Calculated properties

With GGA-PBEsol, we obtain for HfZrFe7 (space group C2/m) (2 + 2 superlattice) a mean distance from Zr to its 16 nearest neighbours of 2.874 Å and a mean distance from Hf to its 16 nearest neighbours of 2.869 Å.